DFT results

Q: What does r²SCAN+rVV10 give for C22H22N2O6 (space group P-1)?
A: The electrons per atom (filled shells, C 2p) is 2.7, the band centre from the valence band top (filled shells, C 2p) is -4.62 eV, the electrons per atom (filled shells, H 1s) is 0.6, the band centre from the valence band top (filled shells, H 1s) is -5.41 eV, the electrons per atom (filled shells, O 2p) is 4.7 and the band centre from the valence band top (filled shells, O 2p) is -3.58 eV.

Task: estimate the r²SCAN+rVV10 result for C18H28N4O8 (space group P-1).
Answer: electrons per atom (filled shells, C 2p) 2.6, band centre from the valence band top (filled shells, C 2p) -4.65 eV, electrons per atom (filled shells, H 1s) 0.6, band centre from the valence band top (filled shells, H 1s) -5.26 eV, electrons per atom (filled shells, O 2p) 4.7 and band centre from the valence band top (filled shells, O 2p) -2.91 eV

Q: What does r²SCAN+rVV10 give for Ba4PtAu (space group C2/c)?
A: The electrons per atom (filled shells, Ba 5p) is 6.0, the band centre from the Fermi level (filled shells, Ba 5p) is -14.32 eV, the electrons per atom (filled shells, Pt 5d) is 9.5, the band centre from the Fermi level (filled shells, Pt 5d) is -3.03 eV, the electrons per atom (filled shells, Au 5d) is 9.8 and the band centre from the Fermi level (filled shells, Au 5d) is -4.87 eV.

Task: estimate the r2SCAN result for intermetallic Au6Zn5 (space group Immm).
Answer: electrons per atom (filled shells, Au 5d) 9.8, band centre from the Fermi level (filled shells, Au 5d) -4.88 eV, electrons per atom (filled shells, Zn 3d) 10 and band centre from the Fermi level (filled shells, Zn 3d) -7.84 eV

Q: What does r2SCAN give for intermetallic Y5Fe2Ag2 (space group Cmce)?
A: The electrons per atom (filled shells, Y 4d) is 2.1, the band centre from the Fermi level (filled shells, Y 4d) is -1.49 eV, the electrons per atom (filled shells, Fe 3d) is 6.8, the band centre from the Fermi level (filled shells, Fe 3d) is -2.25 eV, the electrons per atom (filled shells, Ag 4d) is 9.7 and the band centre from the Fermi level (filled shells, Ag 4d) is -5.21 eV.

Task: estimate the r2SCAN result for Rh3PtBi4 (space group P2/m).
Answer: electrons per atom (filled shells, Rh 4d) 8.5, band centre from the Fermi level (filled shells, Rh 4d) -2.37 eV, electrons per atom (filled shells, Pt 5d) 9.1, band centre from the Fermi level (filled shells, Pt 5d) -3.51 eV, electrons per atom (filled shells, Bi 6s) 1.8 and band centre from the Fermi level (filled shells, Bi 6s) -11.43 eV

Task: estimate the r²SCAN+U result for MgV6O15 (space group Cm).
Answer: electrons per atom (filled shells, V 3d) 2.9, band centre from the Fermi level (filled shells, V 3d) -5.00 eV, electrons per atom (filled shells, O 2p) 4.8 and band centre from the Fermi level (filled shells, O 2p) -4.45 eV

Task: estimate the r2SCAN result for intermetallic NbNiRhIn (space group F-43m).
Answer: electrons per atom (filled shells, Nb 4d) 4.2, band centre from the Fermi level (filled shells, Nb 4d) -2.92 eV, electrons per atom (filled shells, Ni 3d) 8.8, band centre from the Fermi level (filled shells, Ni 3d) -2.09 eV, electrons per atom (filled shells, Rh 4d) 8.3 and band centre from the Fermi level (filled shells, Rh 4d) -3.11 eV

Task: estimate the r²SCAN+rVV10 result for Cu6NbWTe8 (copper niobium tungsten telluride) (space group P-4m2).
Answer: electrons per atom (filled shells, Te 5s) 1.8, band centre from the Fermi level (filled shells, Te 5s) -12.49 eV, electrons per atom (filled shells, Te 5p) 4.4 and band centre from the Fermi level (filled shells, Te 5p) -4.14 eV

Q: What does r2SCAN give for intermetallic VPd2Au5 (space group Pbam)?
A: The electrons per atom (filled shells, V 3d) is 3.7, the band centre from the Fermi level (filled shells, V 3d) is -1.71 eV, the electrons per atom (filled shells, Pd 4d) is 9.4, the band centre from the Fermi level (filled shells, Pd 4d) is -2.54 eV, the electrons per atom (filled shells, Au 5d) is 9.7 and the band centre from the Fermi level (filled shells, Au 5d) is -4.43 eV.

Task: estimate the r²SCAN+rVV10 result for Tl8I4Br3F (space group C2/m).
Answer: electrons per atom (filled shells, Tl 6s) 1.9, band centre from the valence band top (filled shells, Tl 6s) -4.34 eV, electrons per atom (filled shells, Tl 6p) 0.7, band centre from the valence band top (filled shells, Tl 6p) -2.75 eV, electrons per atom (filled shells, I 5p) 5.2 and band centre from the valence band top (filled shells, I 5p) -1.82 eV

Q: What does r2SCAN give for VAs (space group Cmcm)?
A: The electrons per atom (filled shells, V 3d) is 4.0, the band centre from the Fermi level (filled shells, V 3d) is -2.21 eV, the electrons per atom (filled shells, As 4s) is 1.6, the band centre from the Fermi level (filled shells, As 4s) is -12.07 eV, the electrons per atom (filled shells, As 4p) is 3.6 and the band centre from the Fermi level (filled shells, As 4p) is -4.44 eV.

Q: What does r2SCAN give for Ti3Nb2In3 (space group Immm)?
A: The electrons per atom (filled shells, Ti 3d) is 2.9, the band centre from the Fermi level (filled shells, Ti 3d) is -1.59 eV, the electrons per atom (filled shells, Nb 4d) is 4.3, the band centre from the Fermi level (filled shells, Nb 4d) is -1.81 eV, the electrons per atom (filled shells, In 5s) is 1.1 and the band centre from the Fermi level (filled shells, In 5s) is -6.38 eV.

Q: What does r²SCAN+rVV10 give for Li3Pb2NpSe6 (space group C2/m)?
A: The electrons per atom (filled shells, Pb 6s) is 1.9, the band centre from the Fermi level (filled shells, Pb 6s) is -6.93 eV, the electrons per atom (filled shells, Pb 6p) is 1.6, the electrons per atom (filled shells, Np 6d) is 2.3, the electrons per atom (filled shells, Np 5f) is 3.9 and the band centre from the Fermi level (filled shells, Np 5f) is -0.95 eV.

Q: What does r2SCAN give for AuSi (gold silicide) (space group Cmcm)?
A: The electrons per atom (filled shells, Au 5d) is 9.6, the band centre from the Fermi level (filled shells, Au 5d) is -5.59 eV, the electrons per atom (filled shells, Si 3p) is 2.9 and the band centre from the Fermi level (filled shells, Si 3p) is -4.45 eV.

Task: estimate the r2SCAN result for LiCuNp2O2Se2 (space group P-4m2).
Answer: electrons per atom (filled shells, O 2p) 4.7, band centre from the valence band top (filled shells, O 2p) -5.09 eV, electrons per atom (filled shells, Se 4p) 4.8 and band centre from the valence band top (filled shells, Se 4p) -4.19 eV

Task: estimate the r2SCAN result for intermetallic ScZrNiRu (space group F-43m).
Answer: electrons per atom (filled shells, Sc 3d) 1.8, band centre from the Fermi level (filled shells, Sc 3d) -2.42 eV, electrons per atom (filled shells, Zr 4d) 3.0, band centre from the Fermi level (filled shells, Zr 4d) -2.67 eV, electrons per atom (filled shells, Ni 3d) 8.8 and band centre from the Fermi level (filled shells, Ni 3d) -2.22 eV

Q: What does r²SCAN+U give for Rb3Sr2UO6 (space group C2/m)?
A: The electrons per atom (filled shells, O 2p) is 5.1 and the band centre from the valence band top (filled shells, O 2p) is -2.50 eV.

Task: estimate the r²SCAN+U result for In2AlCrO6 (indium aluminum chromium oxide) (space group R3).
Answer: electrons per atom (filled shells, In 5s) 0.5, band centre from the valence band top (filled shells, In 5s) -5.57 eV, electrons per atom (filled shells, In 5p) 0.7, band centre from the valence band top (filled shells, In 5p) -3.98 eV, electrons per atom (filled shells, Al 3p) 0.6 and band centre from the valence band top (filled shells, Al 3p) -4.54 eV

Task: estimate the r2SCAN result for ScMoGe (scandium molybdenum germanide) (space group P4/nmm).
Answer: electrons per atom (filled shells, Ge 4p) 3.1 and band centre from the Fermi level (filled shells, Ge 4p) -3.10 eV

Q: What does r2SCAN give for CdSnGeAsP (space group P1)?
A: The electrons per atom (filled shells, Cd 4d) is 10, the band centre from the Fermi level (filled shells, Cd 4d) is -9.35 eV, the electrons per atom (filled shells, Sn 5s) is 1.5, the band centre from the Fermi level (filled shells, Sn 5s) is -7.35 eV, the electrons per atom (filled shells, Sn 5p) is 2.4 and the band centre from the Fermi level (filled shells, Sn 5p) is -3.78 eV.

Q: What does r²SCAN+rVV10 give for intermetallic Ba4SnBi4 (space group P42/nmc)?
A: The electrons per atom (filled shells, Ba 5p) is 6.0, the band centre from the Fermi level (filled shells, Ba 5p) is -13.82 eV, the electrons per atom (filled shells, Sn 5s) is 1.4, the band centre from the Fermi level (filled shells, Sn 5s) is -7.81 eV, the electrons per atom (filled shells, Sn 5p) is 2.6 and the electrons per atom (filled shells, Bi 6s) is 1.8.

Task: estimate the r2SCAN result for BaBiGaO4 (barium bismuth gallium oxide) (space group P21/m).
Answer: electrons per atom (filled shells, Ba 5p) 5.9, band centre from the valence band top (filled shells, Ba 5p) -10.57 eV, electrons per atom (filled shells, Bi 6s) 1.6, band centre from the valence band top (filled shells, Bi 6s) -8.19 eV, electrons per atom (filled shells, Bi 6p) 1.5 and band centre from the valence band top (filled shells, Bi 6p) -2.96 eV

Q: What does r2SCAN give for In2SnMoO8 (indium tin molybdenum oxide) (space group Cmmm)?
A: The electrons per atom (filled shells, In 5s) is 0.5, the band centre from the valence band top (filled shells, In 5s) is -5.07 eV, the electrons per atom (filled shells, In 5p) is 0.7, the band centre from the valence band top (filled shells, In 5p) is -3.39 eV, the electrons per atom (filled shells, Sn 5s) is 0.6 and the band centre from the valence band top (filled shells, Sn 5s) is -6.46 eV.